compound & symmetry & system & method & remark & average κ$_{lat}$ (r2SCAN+U, 600 K) [W/m·K] & lowest directional κ$_L$ at 600 K (r2SCAN+U, phonon BTE) [W/m·K] & κ$_L$,max/κ$_L$,min at 600 K from the r²SCAN+U phonon BTE \\
\hline
MgV$_2$O$_4$ & I4$_1$/a & temperature: 600 & Boltzmann equation in r2SCAN+U & without scattering by spins & 14.9 & 14.85 & 1.01 \\